{"formula": "amorphous oxide of In and Zn in the atomic ratio 1:3", "case": "H atom (neighbours Zn at 1.76 Å (which has 4 O), Zn at 1.80 Å (4 O); nearest O at 2.29 and 2.41 Å) with the most spin in its sphere at interstitial H (charge 0; as H on metal; nearest metals Zn at 1.8 Å, Zn at 1.8 Å, Zn at 2.4 Å, Zn at 3.0 Å and Zn at 3.1 Å)", "xc": "r2SCAN", "remark": "a learned potential made the glass; the structure isn't a minimum in HSE06; this form is never the stable one in HSE06", "isotropic hyperfine coupling a_iso(¹H) [MHz]": 685, "¹H hyperfine coupling tensor principal component (smallest in magnitude) [MHz]": 682, "middle eigenvalue of the ¹H hyperfine matrix (ordered by magnitude) [MHz]": 685, "strongest principal hyperfine coupling to the hydrogen-1 nucleus [MHz]": 689}